Within r2SCAN on HSE06 geometries, the vacancy–Mg complex (v_O–Mg_Hf) in o-HfO₂ (Pca2₁) (charge -1, spin 1/2, on the O site with 3 Hf at a mean 2.10 Å, about C1 symmetry, nucleus: O with 2 Hf at 2.00 to 2.08 Å and 1 Mg at 2.12 Å, 3.18 Å from the atom with the most spin) (remark: the electron may be partly the host's own; the sign means little, as η is near 1) is found to have a quadrupole coupling eQVzz/h of ¹⁷O of 0.92 MHz.
Interstitial F in Zr (P63/mmc) (most stable site, F next to 6 Zr) was studied in r2SCAN meta-GGA, where its shortest F-Zr distance equals 2.36 Å and its distance of F from the nearest ideal Zr site equals 2.27 Å.
C diffusion along the Σ11 (113)[1-10] symmetric tilt grain boundary in bcc Mo was studied in RPBE (remark: the same calculation in r2SCAN missed its lab check), where its activation energy including any defect formation (along [1-10]) equals 1.82 eV, its activation energy including any defect formation (along [33-2]) equals 4.00 eV, its activation energy in the easiest direction minus the bulk's equals 0.58 eV and its activation energy in the easiest direction minus the bulk's, plus the segregation energy equals -2.20 eV.
one Zn atom on free-standing monolayer 1T-PtSe2 with one Pt vacancy (where it lands from below) was studied in r2SCAN+rVV10 (remark: this method missed its lab check), where its height above the sheet's mid-plane equals -0.74 Å.
Within HISS, interstitial oxygen near the 4H-SiC(11̄00)/SiO₂ interface (in a-SiO₂, 0.1 Å from interface 2, nearest neighbours 1 C + 2 Si (q = +2) and 2 Si (q = -2)) (remark: one site in one model; shallow levels aren't counted; its rebonding leaves an atom further out short of a bond; its depth differs with its charge) is found to have a stable charge with the Fermi level at the VBM of 4H-SiC of 2 e and a stable charge with the Fermi level at the CBM of 4H-SiC of -2 e.
zinc-blende AlN co-doped with 4.17% Zn on the cation sublattice and 4.17% O on the anion sublattice (stress-free, Al₄₆Zn₂N₄₆O₂ SQS supercell, one configuration) was studied in DFT-LDA (remark: not checked against measurements), where its lattice constant a equals 4.348 Å.
Within r2SCAN + T-matrix and Boltzmann transport, a Cr dopant on an Al site in alpha-Al₂O₃ (R3̄c) (1 × 10^20 defects per cm^3, each with charge -1 and 4 unpaired electrons, no scattering by free carriers, mean over crystal directions) (remark: this method missed its lab check on dopants that give free carriers; leaves out scattering by the defect's spin or reorientation) is found to have a lattice thermal conductivity at 300 K (with only the defect's mass change) of 37.0 W/(m K).
The etch step (*Si)(*SiH)2Si• + Br2(g) → (*Si)(*SiH)2SiBr + Br(g) (the dangling bond taking Br from Br2) on (110)-oriented silicon in which every top surface atom carries one H atom (1.25 nm² slab model) was studied in r2SCAN+rVV10, where its change in the cell's outward dipole (after the step, with any gaseous product gone, from the surface before the step) equals -0.11 e Å.
Within r2SCAN meta-GGA, an O atom (bonded to 2 In and 1 Ga; 3.35 Å from the defect) at interstitial H (charge +1; as a hydroxyl; nearest metals In at 2.6 Å, Ga at 2.7 Å, In at 2.7 Å, In at 2.8 Å and In at 2.8 Å) in amorphous phase of In-Ga-Zn-O with 3:1:1 cation stoichiometry (remark: not checked against measurements; a learned potential made the glass; without the cell's charged background, about 0.2 eV higher per unit of positive charge; with the core hole its sign may differ) is found to have an initial-state O 1s binding-energy shift (relative to its element's mean in the defect-free film) of -0.09 eV and an initial-state O 1s binding-energy shift (relative to the same atom without the defect) of 0.03 eV.
Within DFT (PBEsol), tin-doped ZrO₂ in the polar Pca2_1 phase, Sn on 6.25% of cation sites (ε = -2% (biaxial), (111) film, Zr₃₀Sn₂O₆₄ SQS supercell, uniform P reversal, oxygen moving across the cation planes via a Pbcm structure) (remark: not checked against measurements) is found to have a switching barrier of 117.3 meV per formula unit, an energy of the reversed state relative to the start, with the dopants left in place of -3.9 meV per formula unit and a spontaneous polarization (half the charge switched along c) of 65.8 μC/cm².
Interstitial Pd diffusion in c-BN (path: the lowest for long-range travel, charge 0) was studied in HSE06 hybrid DFT (remark: not checked against measurements), where its lowest principal value of the saddle's elastic dipole less the ground state's orientation average (positive if it expands the crystal) equals -10.4 eV, its middle principal value of the saddle's elastic dipole less the ground state's orientation average (positive if it expands the crystal) equals -0.7 eV and its highest principal value of the saddle's elastic dipole less the ground state's orientation average (positive if it expands the crystal) equals 11.1 eV.
Within r2SCAN + T-matrix and Boltzmann transport, a Br dopant on an As site in zinc-blende InAs (F4̄3m) (defects of charge +2 at 1 × 10²⁰ cm⁻³, no scattering by free electrons or holes) (remark: this method missed its lab check on dopants that give free carriers; the host's gap nearly or wholly closes in this functional) is found to have a mean phonon-defect scattering rate from the mass change alone (0.5 THz) of 0.00012 ns⁻¹, a mean phonon-defect scattering rate from the mass change alone (1 THz) of 0.0032 ns⁻¹, a mean phonon-defect scattering rate from the mass change alone (1.5 THz) of 0.049 ns⁻¹ and a mean phonon-defect scattering rate from the mass change alone (2 THz) of 0.035 ns⁻¹.
Within DD-PBE0 on HSE06 geometries, the Si–Si complex (Si_Ga–Si_Ga) in zinc-blende GaP (charge +1, spin 1/2, about C2v symmetry, nucleus: Ga with 4 P at 2.35 to 2.37 Å, 7.66 Å from the atom with the most spin, mean of 2 alike) is found to have a net spin on the atom (in its Voronoi cell) of 0.016 electrons.
Within HSE06 hybrid DFT, the Ga–Ga complex (Ga_Zr–Ga_Zr) in monoclinic ZrO₂ (P2₁/c) (charge -1, spin 1/2, about C1 symmetry, nucleus: O with 1 Ga at 1.98 Å and 1 Zr at 2.20 Å, with the most spin) (remark: this charge is never the stable one) is found to have a net p spin on the atom (in its PAW sphere) of 0.664 electrons.
Within RPBE//rev-vdW-DF2, the dissociation of adsorbed Ni(PF₃)₄ into adsorbed Ni(PF₃)₃ and PF₃ on Ni/Si-terminated NiSi(010) (lattice parameters b < a < c) (remark: the surface itself rearranges; may include a sideways shift of the top layer, which this method favours; only an estimate, as no saddle converged) is found to have an activation barrier from the adsorbed reactant of 2.23 eV.
Within ωB97M(2) with measured sublimation enthalpies and rev-vdW-DF2's formation energy of the solid, the deposition of one formula unit of solid Ti₃Al from one Al(C₂H₅)₃(g) and 12 Ti(CH₃)Cl₃(g), releasing 9 TiCl₄(g), 9 C₂H₂(g) and 33/2 H₂(g) (remark: the same calculation in ωB97M-V missed its lab check) is found to have a reaction enthalpy at 298 K of 23.25 eV.
Al(Me-amd) adsorbed on Cu(111) (Me-amd: N,N'-dimethylacetamidinate) was studied in rev-vdW-DF2, where its shortest bond from adsorbate Al to surface Cu equals 2.42 Å, its Al-N bond length within the adsorbate equals 1.93 Å, its longest C-N bond length within the adsorbate equals 1.45 Å, its Al-C bond length within the adsorbate equals 2.34 Å and its C-C bond length within the adsorbate equals 1.49 Å.
the breaking of Si-C in SiH-CH₂ at a Si₄(CH₂)₆ cage corner, with H on all other corners, by OH⁻ in water, as a cluster model of SiC (microsolvated by 3 additional H2O, c(etchant) = 1 mol/L, direct path without an adduct) was studied in ωB97M-V/C-PCM//B3LYP-D4 (remark: this method missed its lab check), where its Gibbs energy barrier at 25 °C (largest rise from the reactants or any minimum reached first) equals 134.9 kJ/mol and its log10 of the Eyring rate per bond in s⁻¹ (25 °C, 1 mol/L of etchant) equals -10.8.
the product complex of the gas-phase ligand exchange RhF6 + SiCl4 → RhClF5 + SiCl3F (quartet) was studied in ωB97X-D3(BJ), where its entropy at 298 K and 1 bar relative to the separated reactants equals -118.5 J/(mol K), its total Hirshfeld charge on the first reactant's atoms equals -0.47 e and its net spin population on the first reactant's atoms equals 2.02.
Within PBE0-D4//rev-vdW-DF2, solid V(C16H22Si2) (C16H22Si2 has SMILES C[Si](C)(c1ccccc1)[Si](C)(C)c1ccccc1) (4 formula units per primitive unit cell of the Pnma molecular crystal) (remark: the same calculation in rev-vdW-DF2 missed its lab check on differences between like compounds) is found to have a static sublimation energy (no vibrations) of 111.2 kJ/mol, a sublimation enthalpy at 298 K (estimated as the static energy minus 2RT) of 106.2 kJ/mol and a D4 dispersion part of the static sublimation energy of 121.7 kJ/mol.
A Pd dopant on a Si site in β-Si₃N₄ (charge -1, spin 3/2, about Cs symmetry, nucleus: N with 2 Si at 1.68 Å and 1 Pd at 2.03 Å, 2.03 Å from the atom with the most spin) was studied in HSE06 hybrid DFT (remark: the ground state is unsure), where its isotropic ¹⁴N hyperfine coupling a equals 19.1 MHz, its axial ¹⁴N hyperfine coupling b (A∥ = a + 2b) equals 2.62 MHz, its quadrupole coupling eQVzz/h of ¹⁴N equals -2.13 MHz, its field-gradient asymmetry η equals 0.38, its net spin on the atom (in its Voronoi cell) equals 0.258 electrons and its net s spin on the atom (in its PAW sphere) equals 0.022 electrons.
heavily C-doped InAlP₂ (P-4m2) with 6.25% substitution on the Al sublattice (6.8×10²⁰ cm⁻³) (ordered alloy, neutral dopants (periodic supercell), pristine r2SCAN lattice, site symmetry Cs, spin-orbit coupling excluded) was studied in r2SCAN meta-GGA (remark: not checked against measurements; another form is close in energy, and other methods may prefer it; other states lie between the host-like edges), where its calculated change in the band gap on doping (between the host-like band edges) equals 0.038 eV.
Within r2SCAN+rVV10, wz-AlN with Y on 8.33% of all cation sites, added plane by plane to adjacent (0001) layers (Al₄₄Y₄N₄₈ cell at zero stress, most favorable ferroelectric switching path found without constraints in 48 formula units) is found to have a volume per cation site (at the transition state) of 22.21 Å³, a c/a ratio (at the transition state) of 1.610 and a calculated band gap (at the transition state) of 3.28 eV.
Within PBEsol on r2SCAN geometries, dissolved Fe in Mo₂C (Pbcn) (rich limits from the elemental reference phases or the onset of spontaneous vacancy formation, neglecting secondary compound phases) (remark: not checked against measurements) is found to have an equilibrium activation energy of diffusion as an interstitial, from its most stable site (Mo-rich) of 3.51 eV and an equilibrium activation energy of diffusion as an interstitial, from its most stable site (C-rich) of 3.81 eV.